{"compound": "wurtzite AlN", "space_group": "P63mc", "system": "Hf on Al's site next to a vacancy of Al, charge 0, spin 1, about Cs symmetry, nucleus: N with 4 Al at 1.89 to 1.90 Å, 2.89 Å from the atom with the most spin, mean of 2 alike", "method": "r2SCAN on HSE06 geometries", "remark": "in a test radical the isotropic part was over 25% off the all-electron value", "isotropic ¹⁴N hyperfine coupling a [MHz]": 2.21, "axial ¹⁴N hyperfine coupling b (A∥ = a + 2b) [MHz]": 1.08}